We ran r2SCAN meta-GGA on LaKAs (Imm2, no. 44) (at a pressure of 6 GPa) and found that its volume is 28 Å³ per atom.
We ran DFT (PBEsol) on Sc$_{2}$OS$_{2}$ (P4/nmm, no. 129) and found that its volume is 17 Å³ per atom.
We ran DFT (PBEsol) on Mo5Pt3Ni2 (Cm) (at 10 GPa) and found that its volume is 14 Å³ per atom.
When NiSi$_{2}$P$_{3}$ (Cc, no. 9) is calculated with DFT (PBEsol), the volume is 17 Å³ per atom.